Calculated properties

With HSE06, we obtain for PtTe2 (platinum ditelluride) [P-3m1] (+2% biaxial strain in the (0001) plane, other dimensions held) a density of states within about 0.2 eV of the Fermi level of 0.313 states/eV per atom, a mean Fermi velocity of 5.326 10⁵ m/s, an energy relative to the unstrained cell of 12.96 meV/atom and a mean in-plane stress, positive in tension of 4.066 GPa. Calculations on Y3RhAgPdGa3 [P-6] (-1.5% uniaxial strain along [11-20]) with r2SCAN yield a density of states within about 0.2 eV of the Fermi level of 0.773 states/eV per atom, an energy relative to the unstrained cell of 0.805 meV/atom and a uniaxial stress, positive in tension of -1.074 GPa. Calculations on Mg2Sc2Ti [I4/mmm] (+0.75% shear strain between [001] and [110]) with r2SCAN yield a density of states within about 0.2 eV of the Fermi level of 0.711 states/eV per atom, an energy relative to the unstrained cell of 0.256 meV/atom and a shear stress of 0.493 GPa. Calculations on BaLi2Pd [Cmcm] with LDA yield a density of states within about 0.2 eV of the Fermi level of 0.482 states/eV per atom. Calculations on TaMnAl2 [P4/mmm] (on the lattice of VMnAl2) with HSE06 yield a density of states within about 0.2 eV of the Fermi level of 0.307 states/eV per atom, a spin polarisation near the Fermi level of -36.34 % and a largest spin moment on one atom of 3.515 μB. With HSE06, we obtain for Co4Ga3Al [R-3m] (at 3 GPa) a density of states within about 0.2 eV of the Fermi level of 0.247 states/eV per atom. With r2SCAN, we obtain for La2RhPt3Sn4 [P-4m2] (at 6 GPa) a density of states within about 0.2 eV of the Fermi level of 0.556 states/eV per atom. With LDA, we obtain for Ca2Ir2Pb [Immm] a density of states within about 0.2 eV of the Fermi level of 0.533 states/eV per atom.